intermetallic Sr2Pd3Sn (R-3m) by r2SCAN -> resistivity times mean free path along worst axis 27.3 ×10⁻¹⁶ Ω m²
Y4Ru2CuZn (R-3m) by r2SCAN -> resistivity times mean free path along worst axis 12.6 ×10⁻¹⁶ Ω m²
intermetallic Ni2ZnGa2 (P-3m1) by r2SCAN -> resistivity times mean free path along worst axis 11.7 ×10⁻¹⁶ Ω m²
intermetallic Ni6RhPt (P4/mmm) by r2SCAN -> resistivity times mean free path along worst axis 7.05 ×10⁻¹⁶ Ω m², spin polarisation of current 35 %
CaBi3Ru4O14 (calcium bismuth ruthenium oxide) (C2) by r2SCAN -> resistivity times mean free path along worst axis 81.9 ×10⁻¹⁶ Ω m², spin polarisation of current 1 %
intermetallic MgAuZn (P-62m) by r2SCAN -> resistivity times mean free path along worst axis 15.0 ×10⁻¹⁶ Ω m²
intermetallic Y2RhIr3 (R-3m) by r2SCAN -> resistivity times mean free path along worst axis 24.0 ×10⁻¹⁶ Ω m²
intermetallic Pd2PtZn6 (C2/c) by r2SCAN -> resistivity times mean free path along worst axis 24.7 ×10⁻¹⁶ Ω m²